Simulation summary

rev-vdW-DF2 gives CHCH₂CCCHCHC on Ir(211) a smallest bond length between C of the adsorbate and Ir of the surface of 1.99 Å and a longest intra-adsorbate C-C bond length of 1.54 Å.